Computed values

We ran DFT-PBE on the (100) surface of CsRb [P4/mmm] (10.4 Å film) and found that its ⟨dNN⟩ is 5.175 Å, its distance between the top and bottom atomic planes of the slab is 7.869 Å and its minimum distance between any two atoms is 5.120 Å. We ran PBE+D3(BJ) on a sheet of HfSn4S10 [C2/m, #12] (1L) (remark: doubtful: the k-mesh, or the interpolation on it, may be too coarse) and found that its effective mass of electrons is 0.76 m₀. When neutral Vac_Ge in BaAlGe [P-6m2, #187] (24-atom simulation cell, with respect to the elemental phases) is calculated with DFT-r2SCAN, the E_f is 2.65 eV. When Re_Mo (site 1 of 2) in ordered W0.25Mo0.75S2 [P-6m2, #187] (doped with 11.1% rhenium) is calculated with PBE+D3(BJ), the lattice parameter a is 3.147 Å, the unit-cell parameter c is 24.11 Å, the mean dopant-site bond length (CN = 6) is 2.387 Å and the relative change in volume per atom is -0.402 %. When a (10-10) film of Sc2VN3 (t_film ≈ 8 Å, surface ∥ parent {211}_cubic) is calculated with rev-vdW-DF2, the density of states N(E) averaged over approximately EF ± 0.2 eV is 0.479 states/eV per atom. We ran DFT-PBEsol on Ga_Si (next to 4 Ge) in ordered Ge0.4Si0.6 [C2/m, #12] (1 out of 18) (remark: doubtful) and found that its substitution energy E_sub is 0.17 eV. When a sheet of ordered Zr0.5Ti0.5Se2 is calculated with DFT-PBE, the work function φ is 5.34 eV. We ran DFT-PBE on ordered W0.8Mo0.2 [R-3m, #166] and found that its density of states N(E) averaged over approximately EF ± 0.2 eV is 0.490 states/eV per atom. We ran PET-MAD-S 1.6+D3(BJ) (machine-learned potential) on ordered Al0.125In0.125Ga0.75P0.5As0.5 [P1, #1] and found that its formation energy per atom is -0.48 eV atom⁻¹. When the (0001) face of InCu3O2 [R-3m, #166] (6.5 Å thin film) is calculated with DFT-PBEsol (remark: doubtful: it includes the strain energy of another functional's geometry), the surface energy is 0.17 J m⁻². When LuVS4 [I4_1/amd, #141] is calculated with DFT-r2SCAN, the formation energy per atom is -1.37 eV atom⁻¹. When the (10-10) face of MgAg [R-3m, #166] (3.5 Å thin film) is calculated with DFT-PBEsol, the surface energy is 0.90 J m⁻². We ran DFT-r2SCAN on the (010) face of SrSO3 (strontium sulfite) [P2_1/m, #11] (7.9 Å thin film) and found that its EA is 1.36 eV. We ran PET-OMat-S+D3(BJ) (machine-learned potential) on ScInSe3 [P3m1, #156] and found that its bulk modulus K is 37 GPa. When the (11-20) face of ordered Hf0.5Zr0.5N [P-6m2, #187] (4.7 Å thin film) is calculated with DFT-PBEsol, the surface energy is 2.81 J m⁻². We ran PET-OMat-S (machine-learned potential) on ordered Al0.5Ga0.5As0.5Sb0.5 [Pm, #6] and found that its polycrystalline transverse sound velocity is 2.658 km/s and its Debye temperature from elastic constants is 293.3 K. We ran PET-OMAD-S (machine-learned potential) on Bi_Sn in GaSn [I-4m2, #119] (1 out of 16) and found that its substitution energy E_sub is 0.09 eV. When the (100) face of KH2N [P4_2/ncm, #138] (5.0 Å thin film) is calculated with DFT-r2SCAN, the surface energy is 0.13 J m⁻². We ran DFT (LDA) on a sheet of Ga3Se2S [Cm, #8] (1L) (remark: doubtful) and found that its EA is 4.17 eV. We ran HSE06@PBE on the (100) face of SnHfO4 [Cmmm, #65] (13.5 Å thin film) and found that its calculated minimum vertical band gap is 3.288 eV. When Al2InGa3Sb6 [P31m, #157] is calculated with DFT-PBEsol, the formation energy per atom is -0.09 eV atom⁻¹. When TiTaNbC3 [I4mm, #107] is calculated with PET-MAD-S 1.6 (machine-learned potential), the GH is 172.1 GPa, the E_Hill is 418.1 GPa, the c11 is 466.0 GPa, the c12 is 195.3 GPa, the c13 is 75.02 GPa and the c33 is 574.6 GPa. When Ti_Hf in L12 HfRh3 (1 out of 8) is calculated with DFT-r2SCAN, the density of states N(E) averaged over approximately EF ± 0.4 eV is 0.801 states/eV per atom. We ran DFT-r2SCAN on neutral Vac_Au (site 3 of 3) in Au5CuSn6 [P-3m1, #164] (36-atom simulation cell, with respect to the elemental phases) and found that its E_f is 0.48 eV.